Computed values

When a sheet of InGaSSe is calculated with PBE (remark: doubtful), the ionization energy is 6.03 eV.
When a sheet of InS (indium monosulfide) (-0.8% uniaxial strain in its plane, at right angles to a shortest lattice vector) is calculated with PBE+D2, the ionization energy is 6.38 eV.
When a sheet of GeSb2Te4 (GST124) is calculated with HSE06, the ionization energy is 4.96 eV.
When a sheet of HgGeCl6 is calculated with HSE06@PBE, the ionization energy is 8.42 eV.
We ran r²SCAN on a sheet of SnPt2Te6 and found that its ionization energy is 4.92 eV.
We ran PBE+D3 on a sheet of CdPbO2 (+2% biaxial strain in its plane) and found that its ionization energy is 3.98 eV.
We ran vdW-DF on a sheet of MnCdCl4 and found that its ionization energy is 6.78 eV.
We ran PBE on a sheet of GeSb2Se4 (remark: doubtful) and found that its ionization energy is 4.86 eV.
We ran r²SCAN on a sheet of NaAlI4 and found that its ionization energy is 6.14 eV.
We ran r²SCAN on a sheet of MoSeTe (remark: doubtful) and found that its ionization energy is 4.94 eV.
When a sheet of WMoS2Te2 is calculated with PBE (remark: doubtful), the ionization energy is 5.03 eV.
When a sheet of GeBi2Te4 (-1% uniaxial strain along a shortest lattice vector) is calculated with PW91, the ionization energy is 5.13 eV.
When a sheet of PtPdS4 (+1.5% biaxial strain in its plane) is calculated with PBE0@PBE, the ionization energy is 7.15 eV.
We ran PBEsol on a sheet of CdCl2 (cadmium chloride) (+3% uniaxial strain in its plane, at right angles to a shortest lattice vector) and found that its ionization energy is 7.88 eV.
When a sheet of WSe2 (tungsten diselenide) (+2% biaxial strain in its plane) is calculated with PBE, the ionization energy is 5.15 eV.
We ran r²SCAN on a sheet of In5GaSe6 (-1.5% biaxial strain in its plane) (remark: doubtful) and found that its ionization energy is 6.27 eV.